Calculated properties

Q: What does LAK on r²SCAN geometries give for an O atom (bonded to 4 Zn at 1.96 to 2.03 Å) in amorphous Ga-Zn-O with Ga:Zn = 1:2 (pristine structure from quench run 7) (remark: such values missed their lab check; a learned potential made the glass)?
A: The ¹⁷O quadrupole coupling constant (C_Q) is 4.93 MHz.

Q: What does ωB97M-V/C-PCM//B3LYP-D4 give for the cleavage of the Ti-O bond in Ti(OSiH<sub>3</sub>)<sub>2</sub>(OH)-OSiH<sub>3</sub> (a model cluster for Ti silicate) by aqueous HCl (3 additional explicit water molecules, 1 M preassociated etchant, incoming ligand binds to the metal first) (remark: this method missed its lab check; the metal has fewer neighbors than in many solids, so may react far more easily than its film; the metal may hold too few waters; ωB97M-V's barriers on metals are below measured ones; forms with a further bridge, which can be much lower, were left out)?
A: The overall free-energy barrier ΔG‡ (25 °C, largest climb from the reactants or any earlier minimum, even an off-pathway one) is 61.6 kJ mol⁻¹ and the log10 k (Eyring, per bond, k in s⁻¹, 25 °C, 1 M preassociated etchant) is 2.0.

Task: estimate the DFT (r2SCAN) result for a Na<sub>Ag</sub> center in elemental silver (Ag) in Fm-3m (remark: not checked against measurements).
Answer: Na defect formation energy (reference: elemental bulk Na) 0.10 eV

Task: estimate the HSE06 on r²SCAN+rVV10 geometries result for sphalerite-type AlN with Mg and W occupying 12.5% and 4.17% of the cation sublattice, respectively (fully relaxed, single Al<sub>40</sub>Mg<sub>6</sub>W<sub>2</sub>N<sub>48</sub> SQS) (remark: not checked against measurements).
Answer: energy referenced to the wurtzite polymorph 56.5 meV per formula unit

Task: estimate the r²SCAN on HSE06 geometries result for P<sub>Si</sub>-Ti<sub>Hf</sub> in zircon-type hafnium orthosilicate (charge -1, spin 1, about Cs symmetry, nucleus: Ti with 7 O at 2.13 to 2.46 Å, part of the defect and with the most spin) (remark: transition-metal guests' couplings missed their lab check; the orbital term is left out, and may be large; in a test radical the isotropic part was over 25% off the all-electron value).
Answer: ⁴⁷Ti anisotropic hyperfine coupling b (A∥ = a + 2b) -5.34 MHz

Q: What does optB88-vdW on rev-vdW-DF2 geometries give for an ordered monolayer of the aminosilane C6H17NSi (O-H* + R-SiMe2(NMe2) → O-SiMe2R* + HNMe2, R = ethyl) on 4H-SiC(0001), with one OH on each top Si atom (2.04 molecules per nm², 1 per cell) (remark: this kind of calculation missed its lab check; on the hexagonally stacked one of this polytype's two terraces; such changes were mostly too negative; the uncoated slab has two close forms, which differ in work function)?
A: The coating-induced work function change Δφ from the vacuum level shift under flat-band conditions is 0.03 eV.

Q: What does binary-encounter-Bethe (BEB) theory on G0W0 levels//ωB97X-D3(BJ) give for gaseous TaOI (name: iodooxotantalum) (remark: not checked against measurements; a ground state's spin is unsure)?
A: The 8 eV total electron ionisation (EI) cross-section is 0.00357 Å², the 10 eV total electron ionisation (EI) cross-section is 0.431 Å², the 12 eV total electron ionisation (EI) cross-section is 1.56 Å², the 15 eV total electron ionisation (EI) cross-section is 3.86 Å², the 20 eV total electron ionisation (EI) cross-section is 6.85 Å² and the 30 eV total electron ionisation (EI) cross-section is 10.2 Å².

Task: estimate the RPBE//r²SCAN+rVV10 result for TiO<sub>2</sub>-terminated tetragonal SrTiO<sub>3</sub>(001), initially clean, with 9.9 HCl nm⁻² adsorbed (1.21 nm² slab cell) (remark: a rebuilt layer, which a real surface needn't reach).
Answer: vacuum level offset between the modified and unmodified surfaces (modified minus unmodified), referenced to the bulk-like region of the slab 1.75 eV